Calculated properties

r²SCAN with HSE06 band edges run on antifluorite diberyllium carbide, Vac_C defect, growth conditions most conducive to defect formation (remark: further charges may be stable) finished: E_f(q = +2, EF = E_VBM) = 0.79 eV, E_f(q = +1, EF = E_VBM) = 2.36 eV